Computed values

## NiSi in Pmmn, +1.2% shear strain between [100] and [001]
OFR2 results
near-Fermi-level density of states (DOS, window half-width ≈ 0.2 eV): 0.272 states/eV per atom
mean Fermi velocity ⟨v_F⟩: 5.861 10⁵ m/s
strain-induced change in total energy: 0.599 meV per atom
shear stress: 1.428 GPa

## TaWIrPt5 in Amm2
DFT (PBEsol) results
θ_D^el: 315.5 K

## Al8C2S7O in Cm, (010)-plane biaxial strain: +1.5%, cell clamped out of plane
AM05 results
theoretical bandgap: 2.0 eV

## InAl3BP5 in R3m
PET-MAD-S 1.6 (machine-learned potential) results
c44: 41.92 GPa
Voigt-Reuss-Hill Poisson ratio ν_VRH: 0.268
Vickers hardness H_V from an empirical formula: 7.006 GPa
longitudinal wave velocity of the polycrystalline aggregate: 6.944 km s⁻¹
S-wave velocity of the polycrystalline material: 3.909 km s⁻¹
θ_D^el: 478.9 K

## Ti3Si5C8 in P3m1, -1% isotropic strain within the (11-20) plane
HSE06 hybrid DFT results
average volume per atom: 11 Å^3/atom

## neon in Fm-3m, at a pressure of 4 GPa
PBEsol0 results
theoretical lowest direct bandgap: 16.23 eV
measured: Ne (fcc, Fm-3m) at ambient pressure: band gap 21.7 eV

## ZrAlNi6 in P4/mmm
HISS results
average volume per atom: 12 Å^3/atom

## scheelite-type lutetium orthovanadate, -2.4% isotropic strain within the (110) plane
DFT (PBEsol) results
remark: doubtful
m_h* (harmonic average over directions): 1.765 m₀

## ordered Ga0.5Al0.5As0.75Sb0.25 in P3m1
AM05 results
average volume per atom: 24 Å^3/atom

## Mn3Al2B2 in Cmmm, AFM, alternating (001) planes
HISS results
theoretical bandgap: 0.0 eV

## In3S4 in Cmmm, -1% [010] uniaxial strain
vdW-DF-cx results
near-Fermi-level density of states (DOS, window half-width ≈ 0.2 eV): 0.139 states/eV per atom
uniaxial stress (+ tensile, − compressive): -1.042 GPa

## Y5HfZn6 in Immm
r2SCAN+D3(BJ) results
near-Fermi-level density of states (DOS, window half-width ≈ 0.4 eV): 0.739 states/eV per atom

## Ag4CuAuTa2Te8 in I-4m2
PBE0 results
theoretical bandgap: 2.5 eV

## Ba2SnTiO6 in P4/mmm, initial symmetry Pmm2
rigid-ion Morse (force field) results
average volume per atom: 13 Å^3/atom

## ordered PbS0.75Te0.25 in Cmmm
HSE06 hybrid DFT results
theoretical lowest direct bandgap: 0.668 eV

## Na2CuSbS4 in I-42m
PET-MAD-S 1.6 (machine-learned potential) results
average volume per atom: 24 Å^3/atom